DFT results

Calculations on MoO2Cl2 on clean Co(0001) (coverage 1.19 per nm², intact) with r2SCAN+rVV10 (remark: partly dissociated, with a bond stretched by over 18%; at best metastable, as a reacted form is lower in r2SCAN+rVV10) yield a shortest bond from adsorbate Cl to surface Co of 2.36 Å, a shortest bond from adsorbate Mo to surface Co of 2.36 Å, a shortest bond from adsorbate O to surface Co of 1.97 Å, a largest change in Mo-Cl bond length on adsorption of 0.411 Å and a largest change in Mo-O bond length on adsorption of 0.235 Å.